{"compound": "TiMnFe4", "space_group": "No. 216", "system": "Nb_Ti, site fraction 1/4", "method": "DFT (PBEsol)", "electronic DOS in a window of about ±0.4 eV centered on the Fermi energy [states/eV per atom]": 0.958, "electron spin polarization in an energy window around E_F [%]": 7.92, "total spin moment m_s of the cell [Bohr magnetons]": 39.33, "largest local spin magnetic moment μ_spin [Bohr magnetons]": 3.272}
{"compound": "ThOs2", "space_group": "No. 227", "system": "Y_Th, Y doping level: 12.5%", "method": "vdW-DF2", "electronic DOS in a window of about ±0.4 eV centered on the Fermi energy [states/eV per atom]": 1.093}
{"compound": "AgIn4SbSe8", "space_group": "R3m", "system": "neutral Sb-on-In antisite (4-fold site), 28-atom cell", "method": "N12", "electronic DOS in a window of about ±0.4 eV centered on the Fermi energy [states/eV per atom]": 0.082}
{"compound": "Ir4CoAl5", "space_group": "No. 123", "system": "Fe_Co, site fraction 1/4", "method": "DFT (PBEsol)", "electronic DOS in a window of about ±0.4 eV centered on the Fermi energy [states/eV per atom]": 0.253, "electron spin polarization in an energy window around E_F [%]": 4.60, "total spin moment m_s of the cell [Bohr magnetons]": 0.569, "largest local spin magnetic moment μ_spin [Bohr magnetons]": 0.214}
{"compound": "C14 Laves phase ScTc2", "method": "DFT (PBEsol)", "electronic DOS in a window of about ±0.4 eV centered on the Fermi energy [states/eV per atom]": 0.905}
{"compound": "Mg2Co2Ge", "space_group": "P4/mbm", "method": "HSE06 hybrid DFT", "electronic DOS in a window of about ±0.4 eV centered on the Fermi energy [states/eV per atom]": 0.269, "electron spin polarization in an energy window around E_F [%]": -8.54, "largest local spin magnetic moment μ_spin [Bohr magnetons]": 1.868}
{"compound": "Ga7AlN5As3", "space_group": "No. 8", "method": "DFT (PBEsol)", "remark": "doubtful: it relaxed to a cell whose proportions differ from the given one's by over 8%", "electronic DOS in a window of about ±0.4 eV centered on the Fermi energy [states/eV per atom]": 0.120}
{"compound": "NbCrTe5", "space_group": "No. 11", "method": "HSE06 hybrid DFT", "electronic DOS in a window of about ±0.4 eV centered on the Fermi energy [states/eV per atom]": 0.173, "electron spin polarization in an energy window around E_F [%]": 15.48, "largest local spin magnetic moment μ_spin [Bohr magnetons]": 3.270}
{"compound": "CaMgAl", "space_group": "No. 189", "method": "optB86b-vdW", "electronic DOS in a window of about ±0.4 eV centered on the Fermi energy [states/eV per atom]": 0.545}
{"compound": "Sc6P3As2Sb", "space_group": "No. 12", "system": "neutral V_Sc (next to 2 As, 3 P and 1 Sb), 36-atom simulation cell", "method": "r2SCAN+SOC", "electronic DOS in a window of about ±0.4 eV centered on the Fermi energy [states/eV per atom]": 0.244}
{"compound": "Nb2Ni2GeSi", "space_group": "P4mm", "system": "Ta substituting for Nb (next to 4 Ge, 4 Nb, 4 Ni and 1 Si), 1 in 8", "method": "vdW-DF-cx", "electronic DOS in a window of about ±0.4 eV centered on the Fermi energy [states/eV per atom]": 0.701}
{"compound": "D03-ordered Fe3Al", "system": "vanadium replacing Fe (next to 4 Al and 4 Fe), site fraction 1/24", "method": "r2SCAN meta-GGA", "remark": "doubtful", "electronic DOS in a window of about ±0.4 eV centered on the Fermi energy [states/eV per atom]": 0.753, "electron spin polarization in an energy window around E_F [%]": -52.22, "total spin moment m_s of the cell [Bohr magnetons]": 51.73, "largest local spin magnetic moment μ_spin [Bohr magnetons]": 2.540}
{"compound": "D022 TiAl3", "system": "Mg_Ti, Mg doping level: 20%", "method": "DFT-LDA", "electronic DOS in a window of about ±0.4 eV centered on the Fermi energy [states/eV per atom]": 0.399}
{"compound": "CaY3Al8", "space_group": "No. 160", "system": "Ga_Al (site 3 of 4), site fraction 1/32", "method": "DFT-LDA", "electronic DOS in a window of about ±0.4 eV centered on the Fermi energy [states/eV per atom]": 0.541}
{"compound": "Nb", "space_group": "Im-3m", "system": "As substituting for Nb, 6.25% As", "method": "DFT (PBEsol)", "electronic DOS in a window of about ±0.4 eV centered on the Fermi energy [states/eV per atom]": 1.129}
{"compound": "Hf3Ta4NbC8", "space_group": "No. 10", "system": "Sc_Ta (site 1 of 3), site fraction 1/8", "method": "HSE06 hybrid DFT", "electronic DOS in a window of about ±0.4 eV centered on the Fermi energy [states/eV per atom]": 0.202}
{"compound": "Mo2IrRh", "space_group": "Pmm2", "system": "neutral Rh-on-Mo antisite (site 1 of 2), 32-atom cell", "method": "optPBE-vdW", "electronic DOS in a window of about ±0.4 eV centered on the Fermi energy [states/eV per atom]": 0.736}
{"compound": "Fe6GaAl", "space_group": "P4/mmm", "system": "Ni substituting for Fe (next to 4 Al and 8 Fe), 8.33% Ni", "method": "rVV10", "electronic DOS in a window of about ±0.4 eV centered on the Fermi energy [states/eV per atom]": 0.747, "electron spin polarization in an energy window around E_F [%]": -29.53, "total spin moment m_s of the cell [Bohr magnetons]": 25.4, "largest local spin magnetic moment μ_spin [Bohr magnetons]": 2.348}
{"compound": "CaMg2Pd9", "space_group": "P4/mmm", "system": "Pt substituting for Pd (site 3 of 4), 1 in 18", "method": "DFT (PBEsol)", "electronic DOS in a window of about ±0.4 eV centered on the Fermi energy [states/eV per atom]": 0.821}
{"compound": "Hf3Rh2PdAl3", "space_group": "No. 157", "system": "neutral Rh_Al, 27-atom simulation cell", "method": "r2SCAN meta-GGA", "electronic DOS in a window of about ±0.4 eV centered on the Fermi energy [states/eV per atom]": 0.538}
{"compound": "Sr3RhN3", "space_group": "No. 176", "system": "neutral V_Rh, 28-atom simulation cell", "method": "DFT (PBEsol)", "electronic DOS in a window of about ±0.4 eV centered on the Fermi energy [states/eV per atom]": 0.754}
{"compound": "(110)-oriented Ti3IrO surface", "space_group": "No. 63", "system": "11.4 Å thick film", "method": "HSE12s", "electronic DOS in a window of about ±0.4 eV centered on the Fermi energy [states/eV per atom]": 0.499}
{"compound": "HfZrSbAs", "space_group": "No. 164", "system": "neutral Sb_i, 32-atom simulation cell", "method": "optB88-vdW", "electronic DOS in a window of about ±0.4 eV centered on the Fermi energy [states/eV per atom]": 0.401}
{"compound": "Ti2Ni", "space_group": "No. 69", "method": "HSE06 hybrid DFT", "remark": "doubtful: a missing or small moment may come from starting with too little spin, or none", "electronic DOS in a window of about ±0.4 eV centered on the Fermi energy [states/eV per atom]": 0.558}
{"compound": "Ti3Co5", "space_group": "No. 55", "method": "SOGGA", "electronic DOS in a window of about ±0.4 eV centered on the Fermi energy [states/eV per atom]": 0.969, "electron spin polarization in an energy window around E_F [%]": -19.98, "largest local spin magnetic moment μ_spin [Bohr magnetons]": 0.738}
{"compound": "Ta4Cr3", "space_group": "No. 191", "system": "neutral V_Ta (15-fold site), 28-atom simulation cell", "method": "r2SCAN meta-GGA", "electronic DOS in a window of about ±0.4 eV centered on the Fermi energy [states/eV per atom]": 0.889}
{"compound": "WCo2Ni", "space_group": "No. 123", "system": "neutral Co_W, 32-atom simulation cell", "method": "optB88-vdW", "electronic DOS in a window of about ±0.4 eV centered on the Fermi energy [states/eV per atom]": 0.908, "electron spin polarization in an energy window around E_F [%]": -23.13, "total spin moment m_s of the cell [Bohr magnetons]": 6.104, "largest local spin magnetic moment μ_spin [Bohr magnetons]": 1.922}
{"compound": "Ag8As", "space_group": "No. 139", "system": "Pt_Ag (next to 11 Ag and 1 As), site fraction 1/24", "method": "HSE06 hybrid DFT", "electronic DOS in a window of about ±0.4 eV centered on the Fermi energy [states/eV per atom]": 0.245}
{"compound": "Sr4RuFe3O12", "space_group": "No. 123", "system": "neutral Ru_Fe (site 1 of 3), 40-atom simulation cell", "method": "r2SCAN+rVV10", "electronic DOS in a window of about ±0.4 eV centered on the Fermi energy [states/eV per atom]": 0.179, "electron spin polarization in an energy window around E_F [%]": 35.78, "total spin moment m_s of the cell [Bohr magnetons]": 31.15, "largest local spin magnetic moment μ_spin [Bohr magnetons]": 3.808}
{"compound": "TiTaNb2C3", "space_group": "No. 160", "system": "neutral Ta_Ti, 28-atom simulation cell", "method": "optB88-vdW", "electronic DOS in a window of about ±0.4 eV centered on the Fermi energy [states/eV per atom]": 0.464}
{"compound": "GdPdCd", "space_group": "No. 157", "system": "Ag_Pd (next to 6 Cd and 3 Gd), site fraction 1/9", "method": "DFT (PBEsol)", "electronic DOS in a window of about ±0.4 eV centered on the Fermi energy [states/eV per atom]": 0.998, "electron spin polarization in an energy window around E_F [%]": -30.76, "total spin moment m_s of the cell [Bohr magnetons]": 64.32, "largest local spin magnetic moment μ_spin [Bohr magnetons]": 7.012}
{"compound": "TaNb4Se2S2", "space_group": "No. 12", "system": "neutral Ta_Se, 27-atom simulation cell", "method": "r2SCAN meta-GGA", "electronic DOS in a window of about ±0.4 eV centered on the Fermi energy [states/eV per atom]": 0.518}